{"compound": "Mg26SiSe27(100) surface", "space_group": "Fm-3m", "method": "r²SCAN", "γ_surf [J/m2]": 0.39}
{"compound": "Sr2MgH6(01-12) surface", "space_group": "P-3m1", "method": "r²SCAN", "γ_surf [J/m2]": 0.56}
{"compound": "Y3InN(210) surface", "space_group": "Pm-3m", "method": "r2SCAN+rVV10", "γ_surf [J/m2]": 1.67}
{"compound": "cerium dodecaboride (CeB12)", "space_group": "Fm-3m", "system": "(110) facet", "method": "r²SCAN", "γ_surf [J/m2]": 2.83}
{"compound": "Hf4AlP(332) surface", "space_group": "I422", "method": "r2SCAN+rVV10", "γ_surf [J/m2]": 2.40}
{"compound": "LiGeSbTe3", "space_group": "P1", "system": "(1-10) surface", "method": "r²SCAN", "γ_surf [J/m2]": 0.25}
{"compound": "Ca7Mn(O2)8(01-1) surface", "space_group": "P1", "method": "r²SCAN", "γ_surf [J/m2]": 0.69}
{"compound": "LaNi2AsN", "space_group": "Cmcm", "system": "(112) surface, no spin", "method": "r²SCAN", "γ_surf [J/m2]": 0.94}
{"compound": "LaMg2Cu9(10-11) surface", "space_group": "P63/mmc", "method": "r²SCAN", "γ_surf [J/m2]": 1.39}
{"compound": "TaGe(111) surface", "space_group": "Cmcm", "method": "r²SCAN", "γ_surf [J/m2]": 0.89}
{"compound": "La2W19O57", "space_group": "P-1", "system": "(011) surface", "method": "r²SCAN", "γ_surf [J/m2]": 1.04}
{"compound": "TmPt3Si2(11-3) surface", "space_group": "C2/m", "method": "r²SCAN", "γ_surf [J/m2]": 1.32}
{"compound": "SrPdCd4(012) surface", "space_group": "Pmma", "method": "r²SCAN", "γ_surf [J/m2]": 0.76}
{"compound": "Ga7AlP8(100) surface", "space_group": "F-43m", "method": "r²SCAN", "γ_surf [J/m2]": 1.25}
{"compound": "La2PdCu5", "space_group": "Cmcm", "system": "(132) surface", "method": "r²SCAN", "γ_surf [J/m2]": 1.07}
{"compound": "La3O3Se(100) surface", "space_group": "C2/m", "method": "r²SCAN", "γ_surf [J/m2]": 0.53}